Calculated properties

When unstrained WS2 (3R, R3m) is measured, the smallest direct gap is 2.06 eV (77 K, A exciton transition energy, exciton binding not added).
Q: What does HSE12s give for 3R-WS2 [R3m] (+3% biaxial strain in the (0001) plane)?
A: The calculated min. direct gap is 1.787 eV.

Q: What does HISS give for rhombohedral YTlTe$_{2}$ [#160] (in the TlBiTe$_{2}$ lattice)?
A: The calculated min. direct gap is 2.574 eV.

Task: estimate the LDA result for MgTl2SiSe4 [I-42m] (+1% biaxial strain in the (001) plane).
Answer: calculated min. direct gap 0.313 eV

Task: estimate the TASK result for trigonal Ga$_{6}$AsSb$_{5}$ [#156] (remark: doubtful: the gap is so narrow that the bands may be crossed or inverted).
Answer: calculated min. direct gap 0.066 eV